We ran r2SCAN+rVV10 on a (100)-oriented surface of Mn$_{2}$Sc$_{2}$CSi$_{2}$ (No. 139) (3.8 Å thick film) and found that its N(E) within ~0.2 eV of E$_{F}$ is 0.491 states/eV per atom, its spin polarisation in the vicinity of the Fermi level is 10.99 % and its largest atomic spin magnetic moment is 3.878 Bohr magnetons. We ran hybrid DFT (HSE06) on a slab cut parallel to the (110) plane of Al$_{5}$CuRu$_{4}$ (thickness ≈ 9 Å, indexed as {310} in the underlying cubic cell) and found that its N(E) within ~0.2 eV of E$_{F}$ is 0.312 states/eV per atom. When a (010)-oriented surface of IrSi (No. 14) (20.5 Å thick film) is calculated with DFT-PBEsol, the N(E) within ~0.2 eV of E$_{F}$ is 0.204 states/eV per atom. When NiTaSi (No. 166) is calculated with DFT (r2SCAN), the N(E) within ~0.2 eV of E$_{F}$ is 0.517 states/eV per atom. We ran DFT-PBEsol on a (101)-oriented surface of AlNb$_{4}$B (No. 124) (3.9 Å thick film) and found that its N(E) within ~0.2 eV of E$_{F}$ is 0.805 states/eV per atom. We ran hybrid DFT (HSE06) on a slab cut parallel to the (10$\bar{1}$0) plane of GaSc$_{3}$ (~11 Å thick, outermost Sc replaced by Mg) and found that its N(E) within ~0.2 eV of E$_{F}$ is 0.604 states/eV per atom. We ran DFT-PBEsol on CoZr$_{2}$Si$_{2}$ (No. 12) and found that its N(E) within ~0.2 eV of E$_{F}$ is 0.706 states/eV per atom. We ran DFT (r2SCAN) on a (010)-oriented surface of InPt$_{2}$Ba$_{2}$ (No. 15) (6.2 Å thick film) and found that its N(E) within ~0.2 eV of E$_{F}$ is 0.607 states/eV per atom. When a (110)-oriented surface of ZnIrMg (No. 107) (13.3 Å thick film) is calculated with hybrid DFT (HSE06), the N(E) within ~0.2 eV of E$_{F}$ is 0.282 states/eV per atom. We ran BEEF-vdW on a slab cut parallel to the (110) plane of NiSc (film thickness ~9 Å) and found that its N(E) within ~0.2 eV of E$_{F}$ is 0.669 states/eV per atom. We ran hybrid DFT (HSE06) on a slab cut parallel to the (100) plane of Pt$_{5}$Rh (film thickness ~10 Å) and found that its N(E) within ~0.2 eV of E$_{F}$ is 1.127 states/eV per atom. When a (10$\bar{1}$0)-oriented surface of PdNbSi (No. 189) (3.7 Å thick film) is calculated with DFT (LDA), the N(E) within ~0.2 eV of E$_{F}$ is 0.694 states/eV per atom.